With TASK, we obtain for C interstitial near the interface of SiO2 on the (0001) and (000-1) faces of 4H-SiC, model 3 (0.6 Å into the amorphous SiO2 from interface 2, the C face, (000-1), of 4H-SiC against SiO2, bonded to 1 C + 1 O at charge +2, bonded to 1 C + 1 H + 2 Si at charge -2) (remark: one site in one model; one charge is only metastable; includes a wider rearrangement of the stack; the defect moves or rebonds away from this site; the same calculation in HSE06 missed its lab check) a (-1/-2) charge transition level above the VBM of 4H-SiC of 3.47 eV.
Calculations on an extra Co atom in amorphous SiOₓ with x = 1.75 (defect charge +1, ensemble average over cells) with PBEsol on r2SCAN geometries (remark: not checked against measurements; the glass is a bond-switching model) yield an effective migration barrier over 10 Å, measured from the lowest site of 0.81 eV.
Calculations on Os in P63/mmc (under (0001)[2-1-10] shear, all other stress components relaxed) with DFT-r2SCAN yield a relative volume change at 1.4% shear strain of 0.0 %, a relative volume change at 3.5% shear strain of 0.1 % and a relative volume change at 7% shear strain of 0.3 %.
Calculations on solid Pr(C5H4SiMe3)3 (C5H4SiMe3 has SMILES C[Si](C)(C)c1cc[cH-]c1) (molecular solid, Pbca (No. 61), 8 formula units per unit cell) with PBE0-D4//rev-vdW-DF2 (remark: the same calculation in rev-vdW-DF2 missed its lab check on differences between like compounds) yield a static-lattice sublimation energy of 132.2 kJ mol⁻¹, a sublimation enthalpy at 298 K from the static energy with a −2RT correction of 127.3 kJ mol⁻¹ and a D4 vdW part of the vibrationless sublimation energy of 150.2 kJ mol⁻¹.
Calculations on the etch step (*O)SiF3 + HF(g) + NH3(g) → *OH + NH3(g) + SiF4(g) (HF breaking the last Si-O back bond, with NH3 as the proton's relay; once the site has reacted with 1 HF) on (0001)-oriented α-quartz (SiO2) with surface fluorine at an areal density of 9.7 atoms/nm² (1.44 nm² supercell) with RPBE//r2SCAN+rVV10 (remark: r2SCAN+rVV10 missed its lab check on barriers; a barrierless path may exist) yield an activation energy E_a with respect to the adsorbed reactant state of 1.18 eV, a barrier height relative to the separated reactants of 0.77 eV, an energy barrier for the back reaction from the adsorbed product complex of 1.52 eV and an overall barrier height (greatest energy of any state above any preceding one, desorption steps included) of 1.18 eV.
With DD-PBE0, we obtain for a substitutional H on an O site in amorphous indium yttrium oxide (In/Y = 5/1) (averaged across sites, E_F at the CBM, relative to half the O2 and half the H2 energies) (remark: a learned potential made the glass; not checked against measurements; some of its traps are shallow in r2SCAN, and may ionise in a larger cell) a formation energy in charge state -1 of 4.40 eV.
With r2SCAN+rVV10, we obtain for one cobalt adatom on a 1×1 commensurate palladium overlayer two atomic layers thick on Ru(0001) (remark: this method missed its lab check on metal adatoms; the added element's arrangement is assumed) an energy change on adsorbing an isolated atom on the surface (negative if bound) of -3.640 eV.
Calculations on 2D NbOClBr (NbOI2 prototype), Cl top / Br bottom (uniform polarization reversal at fixed lattice) with HSE06 on r2SCAN+rVV10 geometries (remark: not checked against measurements; not at this method's own saddle) yield an energy barrier for polarization switching of 38.00 meV per 8-atom cell.
Calculations on aqueous Si-O scission with the H3PO4/H3O⁺ pair as the etchant (Si(OSiH3)2(OH)-OSiH3 cluster for SiO2) (explicit solvation by 3 extra waters, 1 molar etchant in preassociated form, associative channel) with ωB97M-V/SMD//B3LYP-D4 (remark: this method missed its lab check) yield a Gibbs free energy of activation ΔG‡ at 25 °C for the greatest climb from the reactants or any previously reached minimum of 78.7 kJ mol⁻¹ and a log10 of the pseudo-first-order Eyring rate constant per bond in s⁻¹ at 25 °C and 1 mol/L preassociated etchant of -1.0.
Calculations on an O atom (bonded to 1 In and 2 Ga; 2.77 Å from the defect) at an O vacancy holding two H (charge 0; as two H on metals; the missing O was bonded to 1 Ga and 2 Zn; nearest metals Ga at 1.9 Å, Zn at 1.9 Å, Zn at 2.1 Å, Zn at 3.1 Å and Ga at 3.3 Å) in a-InGaZnO (In:Ga:Zn = 1:1:2) with DFT-r2SCAN (remark: not checked against measurements; a learned potential made the glass; with the core hole its sign may differ) yield an initial-state ΔBE(O 1s) vs. the O mean in the defect-free film of 0.48 eV and a ΔE_B(O 1s, initial state) with respect to the same site in the defect-free cell of -0.03 eV.
With DD-PBE0 on HSE06 geometries, we obtain for Fe_{Ga} in monoclinic Ga2O3 (charge -1, spin 2, on the Ga site with 6 O at a mean 2.00 Å, about Cs symmetry, nucleus: O with 3 Ga at 1.84 to 2.04 Å and 1 Fe at 2.10 Å, 2.1 Å from the atom with the most spin, mean of 3 alike) (remark: the sign means little, as η is near 1) a quadrupolar coupling constant χ of oxygen-17 of 3.43 MHz.
With r2SCAN ΔSCF, we obtain for an In atom (neighbours O at 2.06, 2.07, 2.15, 2.17 and 2.62 Å; nearest metal Ga at 2.93 Å; 2.51 Å from the defect) at an O vacancy (charge +2; the missing O was bonded to 1 In, 1 Ga and 2 Zn; nearest metals Ga at 2.2 Å, Zn at 2.2 Å, Zn at 2.3 Å, In at 2.5 Å and Zn at 2.9 Å) in amorphous In-Ga-Zn oxide (In:Ga:Zn = 1:3:6) (remark: not checked against measurements; a learned potential made the glass; without the cell's charged background, about 0.2 eV higher per unit of positive charge) an In 3d core-level binding energy shift relative to the In average in the defect-free film of 0.66 eV.